At the DFT (PBEsol) level, a neutral Ge-on-Si antisite (site 4 of 6) in SnGeSi6 (P3m1) (32-atom cell) shows an average DOS within approximately ±0.4 eV of the Fermi level of 0.106 states/eV per atom.

According to DFT (PBEsol), a tantalum-for-hafnium substitution (4-fold site) in Ti₆Hf₂C₅ (Cm) (sublattice concentration 1/4) has a substitutional energy of -0.12 eV.

According to DFT (r2SCAN), a neutral hafnium vacancy (next to 3 C and 1 N) in Hf₈C₃N₂ (C2/m) (26 atoms per supercell) has an average nearest-neighbor outward relaxation at the defect site of 0.092 Å and a maximum host-atom displacement of 0.133 Å.

According to PBEsol+D3(BJ), Ag₄Ca₂Ba₂TeS₃F₄ (I4mm) (remark: doubtful: it includes the strain energy of another functional's geometry) has an enthalpy of formation of -2.18 eV atom⁻¹.

At the hybrid DFT (HSE06) level, a neutral yttrium interstitial in YBaB₁₂ (P4/mmm) (28 atoms per supercell) shows an average DOS within approximately ±0.4 eV of the Fermi level of 0.120 states/eV per atom.

At the DFT (r2SCAN) level, Nb4Ru8LiIn3 (Pm-3m) shows an average volume per atom of 15.6 Å³/atom.

According to sX-LDA, a two-dimensional (2D) nanosheet of ScLiI₄ (C2/m) (1L) has an IP of 6.80 eV.

According to DFT (PBEsol), the (100) facet of Cr₂GdSi₂ (I4/mmm) (7.6-Å-thick slab) (remark: doubtful) has a mean distance to the closest neighbouring atom of 2.518 Å, a z_max − z_min of the slab's atomic positions of 6.176 Å and a min. internuclear distance of 2.402 Å.